DFT results

crystal  space group  system  method  remark  result
ScInRb2S4  P2/m  -  DFT-HSE06  -  calculated Eg (direct) 2.702 eV
Y2Ni2Te  P-6m2  +2% biaxial strain in the (0001) plane  DFT-PBEsol  -  lowest ω_opt(Γ) (< 0 if imaginary) 79.99 1/cm
CoCd4  I4/m  +1.5% equibiaxial strain in (001)  DFT-r2SCAN  doubtful: this method may have relaxed the cell to another structure than the given one  volume per atom 19.3 Å^3/atom
HfTiNbAu  P4mm  -  DFT-r2SCAN  -  volume per atom 18.3 Å^3/atom
Zn2Be2Te3Se  C2  -  PBEsol+D3  -  CBM effective mass 0.20 mₑ
Ni5Fe  Cmmm  -  DFT-HSE06  -  calculated band gap 0.00 eV
Ti2SiC  R3m  -  DFT-PBEsol  -  lowest ω_opt(Γ) (< 0 if imaginary) 191.9 1/cm
NaCoO2  P4/nmm  -  PBEsol+DMFT  not the ground state  largest paramagnetic-state d-shell local moment at long times 3.631 μ_B; max. instantaneous d moment 3.672 μ_B
Cu2PbSrAs2  P-3m1  -  PET-OMat-S (machine-learned potential)  -  lowest ω_opt(Γ) (< 0 if imaginary) 46.34 1/cm
Cu3SrS2O2  Amm2  -  DFT-HSE06  doubtful: it relaxed to a cell whose proportions differ from the given one's by over 8%  volume per atom 17.3 Å^3/atom
Al3PAs2  P63mc  -  DFT-PBEsol  -  hole effective mass mh* harmonically averaged over directions 0.320 mₑ; G_VRH 40.10 GPa; E_Hill 102.5 GPa; elastic modulus C11 136.1 GPa; elastic modulus C12 53.79 GPa
GaInSe2  P3m1  0.5 GPa  rVV10  -  volume per atom 27.6 Å^3/atom